[r2SCAN+rVV10] single Cu adatom on Cl-terminated Si(111) (one Cl per surface Si atom) (remark: may depend on the cell and k-mesh): shortest distance to an Cl atom at the transition state of the lowest-barrier hop = 2.25 Å, height above the topmost atom of the clean surface at the saddle point of the lowest-barrier hop = -0.68 Å, absolute Hirshfeld spin moment of the adatom at the saddle point of the easiest hop = 0.00 μB